Q: What does HSE06 give for Fe replacing Si in 4H-silicon carbide [#186] (4H polytype, charge 0, spin 2, on the hexagonal site of Si, about Cs symmetry, nucleus: C with 3 Si at 1.86 Å and 1 Fe at 1.98 Å, 1.98 Å from the atom with the most spin)?
A: The principal ¹³C hyperfine value (smallest in size) is 3.23 MHz, the principal ¹³C hyperfine value (middle in size) is 4.82 MHz, the principal ¹³C hyperfine value (largest in size) is 15.5 MHz and the core-polarization part of the isotropic ¹³C hyperfine coupling is -3.33 MHz.